DFT results

When N_O (site 2 of 2) in CuAsO4 (No. 15) (12.5% N) is calculated with DFT (r2SCAN), the net spin moment of the cell is 1 μB and the largest spin moment on one atom is 0.723 μB.

We ran r2SCAN+D3(BJ)-ATM on Cl_S (site 2 of 3) in AlPS3Se (No. 1) (1 in 18) and found that its net spin moment of the cell is 1 μB and its largest spin moment on one atom is 0.254 μB.

When In substituting for Sn (next to 5 S and 1 Te) in Sn4S6SeTe (Cm) (1 in 8) is calculated with PBEsol+D3(BJ), the net spin moment of the cell is 0.964 μB and the largest spin moment on one atom is 0.270 μB.

When Ir_Ge^{×} in half-Heusler NbIrGe (48-atom cell) is calculated with GAM, the net spin moment of the cell is 0.971 μB and the largest spin moment on one atom is 0.341 μB.

We ran DFT (r2SCAN) on Vac_Pd^{×} (site 2 of 5) in VCrPd14 (No. 123) (32-atom cell) (remark: doubtful) and found that its net spin moment of the cell is 6.776 μB.

We ran mBEEF on Al_Sn (site 2 of 2) in SnF3 (No. 225) (1 in 8) (remark: doubtful) and found that its net spin moment of the cell is 0.111 μB and its largest spin moment on one atom is 0.053 μB.

When Ta_Zr (next to 3 S and 3 Se) in a sheet of Zr2TiS3Se3 (1 in 6) is calculated with HISS, the net spin moment of the cell is 1 μB.

We ran hybrid DFT (HSE06) on a neutral O vacancy in Fe2Zn2OTe3 (P2221) (32-atom cell) and found that its net spin moment of the cell is 0.003 μB and its largest spin moment on one atom is 3.316 μB.